Simulation summary

crystal, symmetry, system, functional, remark, result
Li₁₃Mg₃Pd₅Ge₅Te₃, R3m, -, r2SCAN+rVV10, -, calculated energy band gap 0.00 eV
Ba₃SrHf₄O₁₂, Im3̄m, -, r²SCAN, -, formation energy per atom -3.64 eV atom⁻¹
Ti3Nb2CN4, C2/m, -, r²SCAN, -, ρ_calc 6.51 g/cm³; cohesive energy (E_coh) 6.87 eV atom⁻¹; total density of states (TDOS) at E_F 0.399 per eV per atom
GdCuO₂, Pnma, -, HSE06, -, calculated minimum vertical gap between the valence and conduction bands 3.66 eV; calculated band gap with SOC 3.65 eV
BaNiO3, P63cm, temperature: 300, HSE06, -, "lattice part of the thermal conductivity parallel to c at 300 K (Boltzmann transport theory, HSE06 hybrid DFT) 39.14 W/m·K"
Sc₂InGe₂, P4/mbm, -, r²SCAN, -, mean atomic volume 19.8 Å3/atom
mazorite (barium phosphate), -, -, r²SCAN, -, calculated minimum vertical gap between the valence and conduction bands 5.96 eV
LiBa₂Mg₂Ga₅N₈, P2/m, temperature: 300, Boltzmann equation in the hybrid HSE06, -, orientationally averaged κ_ph at T = 300 K from the BTE with HSE06 force constants 4.22 W/m·K; mean fractional phonon linewidth ⟨Γ/ω⟩ at T = 300 K from HSE06 1.7 %; wave-like tunneling fraction of κ_L at 300 K from the Boltzmann transport equation with HSE06 8.00 %
Hf₃GeO₈, P4̄3m, -, r²SCAN, -, magnetization M 0.00 μ_B/atom
Bi3TaO7, Cmcm, (010) surface, r²SCAN, -, VBM depth below vacuum 4.71 eV
Ca₂MgHgS₄, P3̄m1, -, r²SCAN, -, mean atomic volume 23.9 Å3/atom
CdAlSbTe, R3m, -, r2SCAN+rVV10, -, "lattice thermal conductivity κ_a at 300 K from r2SCAN BTE calculations 9.03 W/m·K; b-axis lattice thermal conductivity at 300 K from the Boltzmann transport equation with r2SCAN 9.03 W/m·K; lattice thermal conductivity along the c axis at 300 K (BTE, r2SCAN) 6.47 W/m·K; mean free path above which phonons carry half of the heat at 300 K (Boltzmann transport, r²SCAN) 53.0 nm; lattice contribution to the thermal conductivity at 300 K (directional average, single isotope per element, r2SCAN + BTE) 8.33 W/m·K; four-phonon scattering rate of heat-carrying phonons normalized to their total rate at 300 K (Boltzmann equation, r2SCAN functional) 21.6 %"
CdZn₃Sb₈, C2, (1 1 3) surface plane, r²SCAN, may be polar, surface energy per unit area 0.44 J/m²
HfZrGa₆, I4mm, (1 1 2) surface plane, PBEsol, -, surface energy per unit area 1.40 J/m²
SnSbSe₂F, P2₁/m, -, HSE06+D3, -, calculated energy band gap 1.35 eV
ZnIn₃N₄, P4̄3m, (1 1 1) surface plane, r²SCAN, -, surface energy per unit area 1.55 J/m²